- ordered Ge0.75Si0.25(1 0 0) surface (P21/m), 13.7 Å slab, dangling bonds saturated with H: SG4 ionization energy 4.17 eV
- AlB3P2As2 (P3m1), (11-20) surface, 6.7 Å film: vdW-DF ionization energy 5.25 eV